TM predicts that SrNiRuSiGe in Imm2 ((1+1) SL) has a density of states within about 0.4 eV of the Fermi level of 0.428 states/eV per atom.

MACE-MPA-0 (machine-learned potential) predicts that ordered HfTa₀.₅Nb₀.₅Cr₄ in P4̄m2 ((1+1) SL) has a shear modulus (Hill average) of 70.78 GPa, a Young's modulus (Hill average) of 190.2 GPa, a Poisson's ratio (Hill average) of 0.344, a longitudinal speed of sound in a polycrystal of 5.467 km/s, a transverse speed of sound in a polycrystal of 2.667 km/s and an elastic Debye temperature of 365.3 K.